{"compound": "pristine W(110)", "system": "reaction HfCp(NMe2)3 → C11H22HfN3* + H* (by C-H scission; HfCp(NMe2)3 = (cyclopentadienyl)tris(dimethylamido)hafnium) at a full inhibitor layer of bis(dimethylamino)dimethylsilane (bound by SiMe2(NMe2)2 → SiC4H12N* + C2H6N*; 1.3 per nm²), less one molecule per cell,, cell footprint 1.48 nm², gas pressure set to 10 Pa", "method": "transition-state theory on r2SCAN+rVV10", "remark": "not checked against measurements; an unconfirmed saddle; with estimated vibrations", "Arrhenius activation energy of the reaction from the adsorbed state at 250 °C [eV]": 0.50, "log₁₀ of the Arrhenius prefactor for the surface reaction starting from the adsorbed state, in s⁻¹, at 250 °C": 13.1, "lg(k/s⁻¹) for the reaction starting from the adsorbed state, 250 °C": 8.3, "log10 of the rate constant of the reverse reaction in s⁻¹ at 250 °C": 2.2, "log10 of the reaction probability at 250 °C": 0.0}
{"compound": "amorphous Si3N4 with surface densities of 4.3 NH2 and 4.3 NH per nm²", "system": "reaction N-H* + HfCp(NMe2)3 → N-Hf(C5H5)(NMe2)2* + HNMe2 (HfCp(NMe2)3 = (cyclopentadienyl)tris(dimethylamido)hafnium) at a full inhibitor layer of hexafluoroacetylacetone (enol) (bound by Hhfac + NH2* → C5HO2F6* + NH3; 1.7 per nm²), less one molecule per cell,, cell footprint 1.16 nm², gas pressure set to 10 Pa", "method": "transition-state theory on r2SCAN+rVV10", "remark": "not checked against measurements; its edge-sharing tetrahedra may be unusually reactive; one patch of a glass that a learned potential made; the slab has a lower form; with estimated vibrations", "Arrhenius activation energy of the reaction from the adsorbed state at 250 °C [eV]": 0.62, "log₁₀ of the Arrhenius prefactor for the surface reaction starting from the adsorbed state, in s⁻¹, at 250 °C": 11.1, "lg(k/s⁻¹) for the reaction starting from the adsorbed state, 250 °C": 5.1, "log10 of the rate constant of the reverse reaction in s⁻¹ at 250 °C": 8.8, "log10 of the reaction probability at 250 °C": -3.9}
{"compound": "amorphous SiO2 surface with an OH density of 4.1 nm⁻²", "system": "reaction O-H* + MoO2Cl2 → O-MoO2Cl* + HCl at a full inhibitor layer of trimethoxy(propyl)silane (bound by Si(nPr)(OMe)3 + H* → SiC5H13O2* + CH4O; 2.8 per nm²), cell footprint 1.45 nm², gas pressure set to 10 Pa", "method": "transition-state theory on rev-vdW-DF2//r2SCAN+rVV10", "remark": "not checked against measurements; one patch of a glass that a learned potential made; the slab has a lower form; with estimated vibrations", "Arrhenius activation energy of the reaction from the adsorbed state at 400 °C [eV]": 1.42, "lg(k/s⁻¹) for the reaction starting from the adsorbed state, 400 °C": 0.7, "log10 of the rate constant of the reverse reaction in s⁻¹ at 400 °C": 12.7, "log10 of the reaction probability at 400 °C": -14.3}
{"compound": "bare TiN(100) slab", "system": "reaction HfI4 → HfI3* + I*, cell footprint 1.16 nm², gas pressure set to 10 Pa", "method": "transition-state theory on rev-vdW-DF2//r2SCAN+rVV10", "remark": "this method missed its lab check on sticking probabilities", "Arrhenius activation energy of the reaction from the adsorbed state at 250 °C [eV]": 1.02, "lg(k/s⁻¹) for the reaction starting from the adsorbed state, 250 °C": 3.0, "log10 of the rate constant of the reverse reaction in s⁻¹ at 250 °C": 12.4, "base-10 logarithm of the per-site forward rate in s⁻¹ at 250 °C, assuming no reverse reaction": 3.0}
{"compound": "bare Ru(0001)", "system": "reaction Ru(EtCp)2 → C14H17Ru* + H* (by C-H scission; Ru(EtCp)2 = bis(ethylcyclopentadienyl)ruthenium) at a full inhibitor layer of ethanethiol (bound by EtSH → C2H5S* + ½ H2; 6.3 per nm²), 1.57 nm² cell, gas at 10 Pa", "method": "transition-state theory on r2SCAN+rVV10", "remark": "not checked against measurements; a higher saddle may lie on the way; an unconfirmed saddle; with estimated vibrations", "Arrhenius activation energy of the reaction from the adsorbed state at 250 °C [eV]": 2.58, "log₁₀ of the Arrhenius prefactor for the surface reaction starting from the adsorbed state, in s⁻¹, at 250 °C": 12.8, "lg(k/s⁻¹) for the reaction starting from the adsorbed state, 250 °C": -12.0, "log10 of the rate constant of the reverse reaction in s⁻¹ at 250 °C": 9.0, "log10 of the reaction probability at 250 °C": -24.5}
{"compound": "amorphous Al2O3 surface with an OH density of 7.2 nm⁻²", "system": "reaction [C5H7O2]* + Ru(tmm)(CO)3 → [C5H7O2]Ru(tmm)(CO)2* + CO (Ru(tmm)(CO)3 = tricarbonyl(trimethylenemethane)ruthenium) at a full inhibitor layer of acetylacetone (enol) (bound by Hacac + OH* → C5H7O2* + H2O; 3.6 per nm²), cell footprint 1.11 nm², gas pressure set to 10 Pa", "method": "transition-state theory on ωB97M-V//r2SCAN+rVV10", "remark": "not checked against measurements; an unconfirmed saddle; one patch of a glass that a learned potential made; the slab has a lower form; with estimated vibrations", "Arrhenius activation energy of the reaction from the adsorbed state at 250 °C [eV]": 1.68, "lg(k/s⁻¹) for the reaction starting from the adsorbed state, 250 °C": -4.2, "log10 of the rate constant of the reverse reaction in s⁻¹ at 250 °C": 8.4, "log10 of the reaction probability at 250 °C": -16.6}
{"compound": "amorphous HfO2 surface with an OH density of 6.7 nm⁻²", "system": "reaction Hf(NEtMe)4 → HfC12H32N4(H)* (in which the surface's O-H bond parts, with what it took from the surface in brackets; Hf(NEtMe)4 = tetrakis(ethylmethylamido)hafnium) at a full inhibitor layer of butanethiol (bound by BuSH + OH* → C4H9S* + H2O; 3.3 per nm²), cell footprint 1.19 nm², gas pressure set to 10 Pa", "method": "transition-state theory on HSE06-D3(BJ)//r2SCAN+rVV10", "remark": "not checked against measurements; from a constrained structure, not a true saddle; one patch of a glass that a learned potential made; the top may be a constrained point on the way into the layer; with estimated vibrations", "Arrhenius activation energy of the reaction from the adsorbed state at 250 °C [eV]": 0.57, "lg(k/s⁻¹) for the reaction starting from the adsorbed state, 250 °C": 3.9, "log10 of the rate constant of the reverse reaction in s⁻¹ at 250 °C": 2.0, "base-10 logarithm of the per-site forward rate in s⁻¹ at 250 °C, assuming no reverse reaction": -5.0}